Calculations on a (101) surface slab of Zn4Cu4Ca (around 11 Å in thickness, indices relative to the ordered structure's axes) with GGA-PBEsol yield a lattice constant a of 6.179 Å, a lattice constant b of 6.179 Å, a mean distance to the nearest neighbour of 2.457 Å and a height between the outermost atoms of 10.07 Å.